Simulation summary

[r2SCAN molecular dynamics] initially bare Ge(100), with buckled dimers (p(2×2)), then modified (added HCl: 1.6 per nm²), recoil ejection of H from the surface, kick along the outward normal to the H atom, which has 1 H-Ge bond to the surface and lies 0.51 Å below the highest atom, 1.28 nm² cell at 0 K, one trajectory after a recoil of 3.286 eV: force pulling the H atom back toward the surface at 2.28 fs = 2.72 eV/Å, force pulling the H atom back toward the surface at 5.34 fs = 2.18 eV/Å, force pulling the H atom back toward the surface at 10 fs = 0.67 eV/Å, force pulling the H atom back toward the surface at 16.69 fs = 0.26 eV/Å